[r²SCAN] Ti5Al2C3 (space group R-3m), N substituting for C (site 2 of 2), 11.1% N: density of states within about 0.4 eV of the Fermi energy = 0.329 states/eV per atom
[optB88-vdW] InAg4 (space group I4/m, No. 87), Li_{Ag} defect, 6.25% Li-doped (remark: doubtful): density of states within about 0.4 eV of the Fermi energy = 0.264 states/eV per atom
[r²SCAN] Zr2CrZn (space group P4/mmm), Ti substituting for Cr, 1 in 8 (remark: doubtful): density of states within about 0.4 eV of the Fermi energy = 0.771 states/eV per atom, spin polarisation of the electronic states near the Fermi level = -23.78 %, net spin magnetization integrated over the cell = 10.22 Bohr magnetons, maximum atom-resolved spin moment = 2.974 Bohr magnetons
[vdW-DF3-opt1] Pd14CuBi (space group Amm2), neutral Bi-on-Pd antisite (site 7 of 7), 32-atom cell: density of states within about 0.4 eV of the Fermi energy = 1.202 states/eV per atom
[r²SCAN+SOC] Mo5VTi2 (space group I4/mmm, No. 139): density of states within about 0.4 eV of the Fermi energy = 1.021 states/eV per atom
[r²SCAN] Sn2PbSi3C4Ge2 (space group P1): density of states within about 0.4 eV of the Fermi energy = 0.179 states/eV per atom
[PBEsol] Ir5Fe (space group P4/mmm, No. 123): density of states within about 0.4 eV of the Fermi energy = 1.014 states/eV per atom, maximum atom-resolved spin moment = 2.162 Bohr magnetons
[N12] Au2CoSc3 (space group P4/mmm, No. 123), Zn_{Au} defect, 12.5% Zn-doped: density of states within about 0.4 eV of the Fermi energy = 0.821 states/eV per atom, spin polarisation of the electronic states near the Fermi level = -0.25 %, maximum atom-resolved spin moment = 0.110 Bohr magnetons
[vdW-DF3-opt1] RhSrGeSi2 (space group I4mm, No. 107): density of states within about 0.4 eV of the Fermi energy = 0.381 states/eV per atom
[HSE03] Nb2PtS6, neutral V_{Nb} defect in a sheet, periodic cell with 27 atoms (remark: doubtful: the average over energy may be far from the value at the Fermi level itself, and can even change the other way): density of states within about 0.4 eV of the Fermi energy = 0.137 states/eV per atom
[PBEsol] BaPtAl6 (space group P4/mmm), neutral Al-on-Pt antisite, 32-atom cell: density of states within about 0.4 eV of the Fermi energy = 0.264 states/eV per atom
[r²SCAN] NbWTi2C4 (space group C2/m): density of states within about 0.4 eV of the Fermi energy = 0.331 states/eV per atom
[HSE06] Mo6YSe8 (space group R-3, No. 148), neutral V_{Mo} defect, periodic cell with 30 atoms (remark: doubtful: the average over energy may be far from the value at the Fermi level itself, and can even change the other way): density of states within about 0.4 eV of the Fermi energy = 0.189 states/eV per atom
[HSE06] Mo3Nb (space group P4/mmm, No. 123): density of states within about 0.4 eV of the Fermi energy = 0.410 states/eV per atom
[PBEsol] Ni4ScMg (space group F-43m, No. 216), neutral V_{Ni} defect, periodic cell with 24 atoms: density of states within about 0.4 eV of the Fermi energy = 0.882 states/eV per atom
[PBEsol] La2Ca3 (space group R-3m, No. 166), neutral H_{i} defect, periodic cell with 35 atoms: density of states within about 0.4 eV of the Fermi energy = 1.344 states/eV per atom